DFT results

Compound & Symmetry & Functional & Log moment slope with log volume & Hydrostatic bulk modulus [GPa] \\
\hline
VLa₃N₅ & I4/mcm, no. 140 & r2SCAN & 1.11 & 132 \\